Calculated properties

According to B2GP-PLYP-D3(BJ)//ωB97X-D3(BJ), Si2Br6(g) + e⁻ → SiBr3⁻(g) + SiBr3(g) (parent molecule: hexabromodisilane) (remark: not checked against measurements) has a thermodynamic threshold (T = 0 K) of 0.12 eV.
At the PBE0-D3(BJ)//ωB97X-D3(BJ) level, the gas-phase dissociative ionization e⁻ + Si(tBu)Cl2 → SiCl2⁺ + tBu + 2 e⁻ (remark: not checked against measurements) shows a thermodynamic threshold (T = 0 K) of 11.20 eV.